Cl on S's site with added H near the interface of amorphous HfO2 on monolayer MoS2, 1.3 Å into the monolayer MoS2 from interface 1 by r2SCAN+rVV10 (remark: one site in one model; not checked against measurements) => binding energy (positive if bound) relative to interstitial H 0.2 Å into the amorphous HfO2 (Fermi level at the VBM of monolayer MoS2) -0.12 eV, binding energy (positive if bound) relative to interstitial H 0.2 Å into the amorphous HfO2 (Fermi level at mid-gap of monolayer MoS2) -0.12 eV